First-principles data

Calculations on an O vacancy holding one H in amorphous In-Ti oxide (In:Ti = 5:1) with HISS (remark: a learned potential made the glass; not checked against measurements; single trapped electrons weren't searched, and may be lower in hybrids; some of its traps are shallow in r2SCAN, and may ionise in a larger cell; leaves out sites that trap nothing; at some sites another trap is over 1 eV lower) yield a standard deviation over sites of the transition level (+1/-1) of 0.28 eV and a standard deviation over sites of the transition level (+1/-1, after any downhill hop at each charge) of 0.31 eV.
Calculations on O-vacancy defect in a-Ga-Sn-Zn-O of metal composition Ga:Sn:Zn = 1:2:4 (atomic) with HSE06 hybrid DFT (remark: a learned potential made the glass; not checked against measurements; the RPA puts such levels lower in energy; some of its traps are shallow in r2SCAN, and may ionise in a larger cell) yield a standard deviation over sites of the transition level (+2/0) of 0.55 eV, a standard deviation over sites of the transition level (+2/0, after any downhill hop at each charge) of 0.43 eV and a standard deviation over sites of the transition level (+2/0, with both charges kept at one site) of 0.30 eV.
With r2SCAN meta-GGA, we obtain for one N atom replacing one O atom in amorphous In-Ga-Zn oxide (In:Ga:Zn atomic ratio 1:1:4) (remark: a learned potential made the glass; not checked against measurements, and a related check on crystals missed) a standard deviation over sites of the transition level (+1/-1) of 0.20 eV and a standard deviation over sites of the transition level above valence band (+1/-1) of 0.19 eV.
With r2SCAN meta-GGA, we obtain for N on O's site in amorphous InGaZnO4 of low density (4.75 g/cm³) (remark: a learned potential made the glass; not checked against measurements, and a related check on crystals missed) a standard deviation over sites of the transition level (+1/-1) of 0.20 eV.
Calculations on O-vacancy defect in an a-In-La-O film composition of In:La = 5:1 (atomic) with r2SCAN meta-GGA (remark: a learned potential made the glass; not checked against measurements; the RPA puts such levels lower in energy; some of its traps are shallow in r2SCAN, and may ionise in a larger cell; at some sites another trap is over 1 eV lower) yield a standard deviation over sites of the transition level (+2/0) of 0.44 eV, a standard deviation over sites of the transition level (+2/0, after any downhill hop at each charge) of 0.45 eV and a standard deviation over sites of the transition level (+2/0, with both charges kept at one site) of 0.50 eV.
Calculations on interstitial hydrogen in amorphous indium tin oxide (In:Sn = 1:1) with HSE06 (relaxed in HSE06) (remark: a learned potential made the glass; not checked against measurements; the RPA puts such levels lower in energy; some of its traps are shallow in r2SCAN, and may ionise in a larger cell) yield a standard deviation over sites of the transition level (+1/-1) of 0.23 eV and a standard deviation over sites of the transition level (+1/-1, after any downhill hop at each charge) of 0.24 eV.
Calculations on one Cl atom replacing one O atom in amorphous In-Ga-Zn oxide (In:Ga:Zn atomic ratio 1:4:1) with DD-PBE0 (remark: a learned potential made the glass; not checked against measurements; some of its traps are shallow in r2SCAN, and may ionise in a larger cell) yield a standard deviation over sites of the transition level (+1/-1) of 0.29 eV.
With HSE06 (relaxed in HSE06), we obtain for amorphous indium tin zinc oxide (In:Sn:Zn = 4:1:1 in atomic ratio) with interstitial hydrogen (remark: a learned potential made the glass; not checked against measurements; the RPA puts such levels lower in energy; some of its traps are shallow in r2SCAN, and may ionise in a larger cell) a standard deviation over sites of the transition level (+1/-1) of 0.25 eV and a standard deviation over sites of the transition level (+1/-1, after any downhill hop at each charge) of 0.26 eV.